DFT results

titanium trialuminide (space group #139), Ru atom occupying a Ti lattice site (Ru_{Ti}), TiAl3 prototype, Pearson symbol tI8 / RPBE (remark: not checked against measurements) / relative formation energy of Ru (most stable site = 0) under extreme Al-rich conditions, at which a native defect forms at no energy cost: 0.00 eV / relative formation energy of Ru (most stable site = 0) under extreme Ti-rich conditions, at which a native defect forms at no energy cost: 0.09 eV / formation energy relative to the most stable Ru site, at the midpoint of the chemical potential range: 0.00 eV
sapphire (aluminum(III) oxide), Ir interstitial (Ir_{i}), net spin moment: 0 μB for charge +1, 1 μB for charge 0 / HISS (remark: one charge is never the lowest (negative U); such barriers missed their lab check, and real ones can be far lower) / classical electron-capture energy barrier from the crossing of the configuration-coordinate curves, initial charge +1: 0.13 eV / Marcus activation energy for electron capture by the defect in charge state +1: 0.10 eV / Marcus barrier for hole capture in charge state 0: 1.80 eV
bare NiSi(010), in the setting Pnma, whose b is the shortest axis, reaction MoCl5 → MoCl4* + Cl* at a full inhibitor layer of (dimethylamino)trimethylsilane (bound by SiMe3(NMe2) → SiC5H14N* + ½ H2; 0.9 per nm²), 1.13 nm² cell / rev-vdW-DF2//r2SCAN+rVV10 (remark: not checked against measurements; an unconfirmed saddle; the slab has a lower form) / transition-state energy relative to the separated reactants: -3.15 eV
amorphous In-Ga oxide (In:Ga = 1:2), O vacancy (charge +1; the missing O was bonded to 1 In and 3 Ga; nearest metals Ga at 2.1 Å, In at 2.1 Å, Ga at 2.2 Å, Ga at 2.4 Å and Ga at 3.2 Å) / DFT-r2SCAN (remark: not checked against measurements; a learned potential made the glass; it may ionize in a larger cell; this form is never the stable one in HSE06) / square root of the second central moment of the full EPR spectrum due to In, Ga and H hyperfine interactions: 431.0 mT / root-mean-square width of the entire electron spin resonance spectrum arising from indium, gallium and hydrogen hyperfine interactions (neglecting the nucleus that broadens it most): 20.0 mT / spin participation ratio (as a fraction of a cell of about 180 atoms): 0.039
Ge (space group Fd-3m), in uniaxial strain normal to (100), lateral lattice held / DFT-r2SCAN (remark: on a k-mesh that may miss the band edges) / calculated band gap at 33% tensile strain: 0.00 eV / calculated band gap at 36% tensile strain: 0.00 eV / calculated band gap at 39% tensile strain: 0.00 eV
gaseous Ni(C2H4)(CO)2, name: dicarbonyl(ethylene)nickel / ωB97X-D3(BJ) / shortest distance from the central nickel atom to a ligand carbon atom: 1.792 Å / longest centre–ligand distance r_max(Ni–C): 2.010 Å / angle C-Ni-C: 115 degrees / smallest C-Ni-C2H4 angle: 122 degrees / largest C-Ni-C2H4 angle: 123 degrees
the reaction Ni(CH3N(CH3)CH2C(CH3)O)(dmap)* → Ni(dmap)* + CH3N(CH3)CH2C(CH3)O* on Si-terminated NiSi2(111), dmap: 1-dimethylamino-2-propoxide / harmonic transition-state theory on rev-vdW-DF2 (remark: this method missed its lab check on barriers) / log10 k_fwd (s⁻¹) at 200 °C: 9.0 / log10 k_fwd (s⁻¹) at 300 °C: 9.7 / log10 k_fwd (s⁻¹) at 400 °C: 10.2 / lg(k_rev/s⁻¹) at 300 °C, site-normalised, unit coverages: -1.3
HCl adsorbed on α-cristobalite SiO2(101) with 4.9 Si-H per nm², coverage 0.61 per nm², intact / r2SCAN+rVV10 (remark: not checked against measurements) / ΔE_ads (negative means binding): -0.26 eV
CH2CCHCCH adsorbed on Mo(321) / detailed balance with unit sticking on optB88-vdW//rev-vdW-DF2 (remark: the same calculation in rev-vdW-DF2 missed its lab check on binding energies) / log10 of the desorption rate constant in s⁻¹ at 200 °C: -40.5 / log10 of the desorption rate constant in s⁻¹ at 300 °C: -30.0 / log10 of the desorption rate constant in s⁻¹ at 400 °C: -22.6
NiAl (CsCl-type) Σ9[1-10](221) STGB with Si on Ni sites, GB solute coverage = 4.06 atoms nm⁻² / LAK + Landauer transport (remark: the same calculation in r2SCAN missed its lab check on pure metals' clean boundaries; a lower structure may exist; may not be converged) / solute-induced increase in specific grain boundary resistance: -0.030 fΩ m² / resistance-area product: 1.15 fΩ m² / average reflection probability R: 54.9 % / G/A (Landauer): 0.4772 ×10¹⁵ S/m²
gas-phase reaction CH3CH2NHCH3 → CH3CH2NH + CH3 / a collision-limit estimate on ωB97M(2)//PBE0-D3(BJ) with Lindemann falloff (remark: not checked against measurements) / log k upper limit (base 10, k in s⁻¹) at 300 °C and 100 Pa N2: -12.8
gas-phase reaction Hf(OH)3 → Hf(OH)2 + OH / PBE0-D3(BJ) / r(Hf-O), leaving ligand, reactant geometry: 1.916 Å / overall Wiberg-Mayer bond order between the leaving ligand and the rest of the complex: 1.03 / reciprocal of the compliance constant of the bond that breaks: 347 N/m / QTAIM charge of the leaving ligand in the reactant: -0.71 e / electronic dissociation energy to unrelaxed fragments: 545 kJ/mol
bare W(110) as against amorphous Al2O3 with 7.2 × 10¹⁴ OH/cm², initial uptake of tetrakis(dimethylamido)hafnium after the inhibitor acetic acid (100 Pa; a full layer wherever it stays), precursor partial pressure 10 Pa / transition-state theory on rev-vdW-DF2//r2SCAN+rVV10 (no better than guessing on published processes) (remark: this method missed its lab check on sticking probabilities; first steps on ideal surfaces, not a film's selectivity; one patch of a glass that a learned potential made; the slab has a lower form; this approach missed its lab check on selectivity; uptake on Al2O3 is rough; uptake on W(110) is rough) / log10 of the uptake selectivity for W(110) over Al2O3 (ratio of rates) at 150 °C: -12.7 / log10 of the uptake selectivity for W(110) over Al2O3 (ratio of rates) at 250 °C: -10.6 / log10 of the uptake selectivity for W(110) over Al2O3 (ratio of rates) at 350 °C: -9.1
wurtzite AlN with 16.7% Zn and 16.7% Zr on the cation sublattice, cell relaxed to zero stress, single Al32Zn8Zr8N48 SQS, lowest-energy polarization inversion path found with no imposed uniformity, 48 f.u. / DFT-r2SCAN (remark: not checked against measurements) / switching barrier E_b: 69.8 meV per formula unit
Ir(111) with Mg in a quarter of its top layer / DFT-PBEsol (remark: the added element's arrangement is assumed) / WF: 4.9 eV
diamond cubic Si (space group Fd-3m), Au on Si's site next to interstitial H, charge -1, spin 1/2, about C1 symmetry, nucleus: Si with 4 Si at 2.36 to 2.37 Å, 5.95 Å from the atom with the most spin / r2SCAN on HSE06 geometries / Voronoi atomic spin population ρ: 0.037 electrons